Simulation summary

V2RhPt (Cmmm) by r2SCAN meta-GGA => a-axis lattice constant 5.397 Å, lattice parameter b 7.536 Å, c lattice constant 2.692 Å
WMoTe4 (tungsten molybdenum telluride), Ta incorporated on the W sublattice in a sheet, on 1 of 6 sublattice sites by DFT-LDA (remark: doubtful: it includes the strain energy of another functional's geometry) => substitutional energy -0.60 eV